Calculated properties

Crystal & Space group & Theory & r2SCAN phonon thermal conductivity in the a direction at 300 K from Boltzmann transport theory [W/(m·K)] & κ$_{lat}$,b (300 K, BTE, r2SCAN) [W/(m·K)] & Lattice thermal conductivity along [001] at 300 K obtained by solving the BTE with r2SCAN force constants [W/(m·K)] & r2SCAN BTE mean free path Λ$_{50}$ at 50% thermal conductivity accumulation at 300 K [nm] & Isotope-pure κ$_{ph}$ at T = 300 K, averaged over directions (BTE, r2SCAN) [W/(m·K)] & Four-phonon scattering fraction for heat-carrying modes at 300 K from the Boltzmann transport equation with r2SCAN [%] \\
\hline
trigonal ordered WTe$_{0.5}$S$_{1.5}$ & P3m1 & r2SCAN+rVV10 & 90.35 & 90.35 & 1.27 & 228.0 & 73.35 & 4.5 \\
tetragonal CaTi$_4$O$_9$ & P4/n & r2SCAN meta-GGA & 6.11 & 6.11 & 4.10 & 22.3 & 5.50 & 4.8 \\
trigonal AlSnO$_3$ & P$\bar{3}$1m & r2SCAN meta-GGA & 25.30 & 25.30 & 16.01 & 192.7 & 22.67 & 2.4 \\
tetragonal Mg$_2$CdZnO$_4$ & I$\bar{4}$2m & r2SCAN meta-GGA & 25.48 & 25.48 & 14.43 & 71.3 & 23.01 & 6.6 \\